First-principles data

formula, symmetry, functional, formation energy [eV/atom]
orthorhombic ordered Co2Hf0.5Ti0.5Si2, No. 65, hybrid DFT (HSE06), -0.54